Simulation summary

- zinc-blende GaAs (F-43m), O on As's site, charge -1, O relaxed off the site, no free-carrier scattering, 1e20 defects/cm³: r²SCAN + T-matrix and Boltzmann transport (remark: this method missed its lab check on dopants that give free carriers; rough, as a distortion around the defect is nearly unstable) lattice thermal conductivity at 300 K (with only the defect's mass change) 36.6 W/(m K)
- oxygen vacancy in TiN(111)/amorphous HfO₂/TiN(111) capacitor stack with 5.2 nm⁻² of additional oxygen, within the amorphous HfO₂ layer, d = 7.3 Å from the electrode's outermost plane, interface 1, 3 Hf neighbours, 8.6×10¹³ cm^-2: r2SCAN (remark: one site in one model; includes a wider rearrangement of the stack; far spins add noise; not checked against measurements) formation energy at the electrode's Fermi level (against O2 molecules) 5.19 eV, scavenging energy to move this site's O into the electrode (negative if favourable) (between the electrode's inner atoms) 6.29 eV, scavenging energy to move this site's O into the electrode (negative if favourable) (in a vacancy of N that the electrode already has) 0.30 eV, energy to move this site's O to the nearer interface (negative if favourable) -0.55 eV